DFT results

tetragonal AlPt2Ti(110) (P4/mmm) (slab thickness = 8.0 Å) was studied in MS-B86bl, where its density of states N(E) averaged over approximately EF ± 0.2 eV equals 0.752 states/eV per atom. The (11-20) surface of SrYPt2P2 (P-3m1) (8.2 Å film) was studied in PBEsol, where its density of states N(E) averaged over approximately EF ± 0.2 eV equals 0.649 states/eV per atom.